When a Ga atom occupying an As lattice site in tetragonal Pd4Cu3As in I4/mmm (1 in every 4 substituted) is calculated with N12 (remark: doubtful: it includes the strain energy of another functional's geometry), the energy of substitution is -1.14 eV.
We ran r²SCAN on rhombohedral AuBi2Sb(10-10) surface in R-3m (thickness t = 11.2 Å) and found that its average nearest-neighbor distance is 2.875 angstrom, its film thickness (nucleus to nucleus) is 10.24 angstrom and its shortest interatomic distance is 2.788 angstrom.
When HfZrInAl in P4mm is calculated with BEEF-vdW, the density of states N(E) averaged over approximately EF ± 0.4 eV is 0.682 states/eV per atom.
We ran HSE on a neutral S vacancy (next to 1 Hf and 2 V) in a sheet of HfVS2Se2 (36-atom supercell, referenced to the pure elements) (remark: doubtful: it includes the strain energy of another functional's geometry) and found that its defect formation enthalpy ΔHf is 0.56 eV.
We ran SG4 on the (110) surface of Hf4ZrC5 in I4/m (20.7 Å film) (remark: doubtful: it includes the strain energy of another functional's geometry) and found that its E_surf is 3.00 J m-2.
When a Ge atom occupying a Te lattice site in TlSe-type In0.5Ga0.5Te (1 in every 16 substituted) is calculated with AM05 (remark: doubtful: it includes the strain energy of another functional's geometry), the energy of substitution is 1.61 eV.
When a Ge atom occupying a Ga lattice site (next to 5 Ga, 1 Sn and 6 Ti) in tetragonal Ti4Ga5Sn in P4/m (1 in every 15 substituted) is calculated with r²SCAN, the cell length a is 6.378 angstrom, the length of lattice vector c is 3.996 angstrom, the average of the 12 shortest interatomic distances from the doping site is 2.845 angstrom and the atomic volume change ΔΩ/Ω0 is 0.217 %.
We ran r²SCAN on a Sr atom occupying an In lattice site in phi-AgIn2 (1 in every 16 substituted) and found that its energy of substitution is -1.37 eV.
When the (110) surface of RuPtNi2Al2 in P4mm (3.9 Å film) is calculated with GGA-PBEsol, the density of states N(E) averaged over approximately EF ± 0.2 eV is 0.805 states/eV per atom.
When monoclinic Au8Al(1 0 0) surface in C2/m (thickness t = 4.4 Å) is calculated with r²SCAN (remark: doubtful), the density of states N(E) averaged over approximately EF ± 0.2 eV is 0.289 states/eV per atom.
When kappa-Zr9Mo4O3 is calculated with WC, the density of states N(E) averaged over approximately EF ± 0.4 eV is 0.708 states/eV per atom.
When CaPdMnGe2 in I-4m2 is calculated with GGA-PBEsol, the atomic volume is 17.9 Å³/atom.